Calculated properties

We ran r2SCAN+rVV10 on a Hg3Cd8MoTe8Se4(110) slab (Cm) and found that its surface energy is 0.31 J/m².
When a La2Ru(105) slab (I4/mmm) is calculated with r2SCAN+rVV10, the surface energy is 0.85 J/m².
We ran r2SCAN on a Pt2SiP6(101) slab (P2_1/c) and found that its surface energy is 1.19 J/m².
When a CaLuCuS3(201) slab (Pnma) is calculated with r2SCAN, the surface energy is 0.75 J/m².
When the (132) surface of Zr3Pt2CuInSn2 (Imm2) is calculated with r2SCAN (remark: may be polar), the surface energy is 1.88 J/m².
When the (001) surface of Zn3Mo2O9 (P21/m) is calculated with r2SCAN, the surface energy is 0.50 J/m².
We ran r2SCAN+rVV10 on a PmCd2F7(1-100) slab (P-1) and found that its surface energy is 0.89 J/m².
We ran r2SCAN on a CaPd5(21-30) slab (P6/mmm) and found that its surface energy is 1.43 J/m².
We ran r2SCAN on a U2CN2(01-11) slab (P-3m1) and found that its surface energy is 1.19 J/m².
When a ditungsten boride(103) slab (I4/mcm) is calculated with r2SCAN, the surface energy is 3.45 J/m².
When a PtCu2Si3(10-10) slab (P6_3/mmc) is calculated with r2SCAN, the surface energy is 0.02 J/m².
When the (20-25) surface of Ag2Nb2O7 (R3m) is calculated with r2SCAN (remark: perhaps lowered by a distortion), the surface energy is 0.70 J/m².
When a Hf2Sb(001) slab (I4/mmm) is calculated with r2SCAN, the surface energy is 1.16 J/m².
When a HfNiB2(111) slab (Cmcm) (non-spin-polarized) is calculated with r2SCAN, the surface energy is 2.89 J/m².
We ran r2SCAN on a CoGa2Al(110) slab (Cmcm) and found that its surface energy is 1.22 J/m².
We ran r2SCAN on a Mn2GeC(10-12) slab (P6_3/mmc) and found that its surface energy is 1.43 J/m².